1. Al1 Ga1 Hg1 Se3 Te1 (P1): r2SCAN formation energy -0.6 eV/atom
2. Al7 Nb2 Ru1 Ti2 (Imm2): PBEsol formation energy -0.4 eV/atom
3. Ca2 F2 S1 (P-3m1): r2SCAN formation energy -3.5 eV/atom
4. Mg3 S1 Se2 (P3m1): PET-OMAD-S (machine-learned potential) formation energy -1.3 eV/atom